DFT results

[DFT-r2SCAN] MnNi4Rh (space group C2/m): μ_0M_s = 1.22 T, spin polarisation at the Fermi level = -39 %